First-principles data

We ran r2SCAN+rVV10 and r2SCAN on CuCdAlTe$_{3}$ (copper cadmium aluminum telluride) (space group Cm, monoclinic) (remark: signs depend on the cell's orientation) and found that its piezoelectric stress coefficient (e31) is 0.01 C/m², its piezoelectric stress coefficient (e32) is 0.02 C/m², its piezoelectric stress coefficient (e33) is 0.03 C/m² and its piezoelectric stress coefficient (e35) is -0.01 C/m².
We ran r2SCAN+rVV10 and r2SCAN on 4H-tin(IV) sulfide (space group P6$_{3}$mc, hexagonal) (remark: signs depend on the cell's orientation) and found that its piezoelectric stress coefficient (e15) is 0.06 C/m², its piezoelectric stress coefficient (e31) is 0.00 C/m² and its piezoelectric stress coefficient (e33) is 0.02 C/m².
We ran r2SCAN on ordered CuIn$_{0.5}$Al$_{0.5}$SeS (space group P1, triclinic) (remark: signs depend on the cell's orientation) and found that its piezoelectric stress coefficient (e21) is -0.06 C/m², its piezoelectric stress coefficient (e22) is -0.04 C/m², its piezoelectric stress coefficient (e23) is -0.01 C/m², its piezoelectric stress coefficient (e24) is 0.01 C/m², its piezoelectric stress coefficient (e25) is -0.15 C/m² and its piezoelectric stress coefficient (e26) is 0.02 C/m².
We ran r2SCAN+U and PBEsol+U on La$_{5}$Mo$_{4}$O$_{16}$ (lanthanum molybdenum oxide) (space group P1, triclinic) (remark: signs depend on the cell's orientation) and found that its piezoelectric stress coefficient (e11) is 0.12 C/m², its piezoelectric stress coefficient (e12) is -0.02 C/m², its piezoelectric stress coefficient (e13) is -0.06 C/m², its piezoelectric stress coefficient (e14) is -0.05 C/m², its piezoelectric stress coefficient (e15) is -0.26 C/m² and its piezoelectric stress coefficient (e16) is 0.04 C/m².
We ran r2SCAN+U and HSE06 on NaYNiWO6 (space group P21) (remark: signs depend on the cell's orientation) and found that its piezoelectric stress coefficient (e14) is 0.05 C/m², its piezoelectric stress coefficient (e16) is 0.22 C/m², its piezoelectric stress coefficient (e21) is 0.52 C/m², its piezoelectric stress coefficient (e22) is 0.47 C/m², its piezoelectric stress coefficient (e23) is 0.38 C/m² and its piezoelectric stress coefficient (e25) is -0.17 C/m².
When Bi$_{6}$CoO$_{16}$S$_{2}$ (space group C2, monoclinic) is calculated with r2SCAN+U and HSE06 (remark: signs depend on the cell's orientation), the piezoelectric stress coefficient (e14) is 0.11 C/m², the piezoelectric stress coefficient (e16) is 0.04 C/m², the piezoelectric stress coefficient (e21) is 0.31 C/m², the piezoelectric stress coefficient (e22) is 1.35 C/m², the piezoelectric stress coefficient (e23) is 0.60 C/m² and the piezoelectric stress coefficient (e25) is 0.16 C/m².
We ran r2SCAN on LaBiCu2O2Se2 (space group P4mm) (remark: signs depend on the cell's orientation) and found that its piezoelectric stress coefficient (e15) is -2.13 C/m², its piezoelectric stress coefficient (e31) is -0.12 C/m² and its piezoelectric stress coefficient (e33) is -0.21 C/m².
When Zr$_{2}$(PO$_{4}$)$_{2}$(SO$_{4}$) (zirconium phosphate sulfate) (space group Cc, monoclinic) is calculated with r2SCAN (remark: signs depend on the cell's orientation), the piezoelectric stress coefficient (e11) is 0.12 C/m², the piezoelectric stress coefficient (e12) is 0.06 C/m², the piezoelectric stress coefficient (e13) is 0.04 C/m², the piezoelectric stress coefficient (e15) is -0.03 C/m², the piezoelectric stress coefficient (e24) is 0.07 C/m² and the piezoelectric stress coefficient (e26) is 0.02 C/m².
We ran r2SCAN on SiO$_{2}$ (silicon dioxide) (space group I$\bar{4}$3m, cubic) (remark: signs depend on the cell's orientation) and found that its piezoelectric stress coefficient (e14) is 0.10 C/m².
We ran r2SCAN on K$_{3}$SbO$_{3}$ (space group P2$_{1}$3, cubic) (remark: signs depend on the cell's orientation) and found that its piezoelectric stress coefficient (e14) is 0.07 C/m².
We ran r2SCAN+rVV10 and r2SCAN on Hg$_{3}$AsSe$_{4}$Br (space group P6$_{3}$mc, hexagonal) (remark: signs depend on the cell's orientation) and found that its piezoelectric stress coefficient (e15) is 0.00 C/m², its piezoelectric stress coefficient (e31) is 0.07 C/m² and its piezoelectric stress coefficient (e33) is 0.16 C/m².
When SrAg2GeSe2S2 (space group C2) is calculated with r2SCAN (remark: signs depend on the cell's orientation), the piezoelectric stress coefficient (e34) is -0.29 C/m² and the piezoelectric stress coefficient (e36) is 0.26 C/m².